First-principles data

transition-state theory on rev-vdW-DF2//r2SCAN+rVV10 (no better than guessing on published processes) predicts that the initial uptake of methoxo(methyl)bis(methylcyclopentadienyl)hafnium after the inhibitor acetylacetone (enol) (100 Pa; a full layer wherever it stays) on bare Cu(111) surface relative to amorphous HfO2 with 6.7 OH nm⁻² (precursor at 10 Pa) (remark: this method missed its lab check on sticking probabilities; first steps on ideal surfaces, not a film's selectivity; one patch of a glass that a learned potential made; the limits are for a further step that takes 1 s or no time; this approach missed its lab check on selectivity; uptake on Cu(111) may be too low; uptake on HfO2 is rough) has a lower estimate of log10 of the relative uptake rate, Cu(111) vs. HfO2, at T = 150 °C of 15.2, a lower estimate of log10 of the relative uptake rate, Cu(111) vs. HfO2, at T = 250 °C of 12.4, an upper estimate of log10 of the uptake rate on Cu(111) relative to HfO2 at 150 °C of 30.5 and an upper estimate of log10 of the uptake rate on Cu(111) relative to HfO2 at 250 °C of 24.9.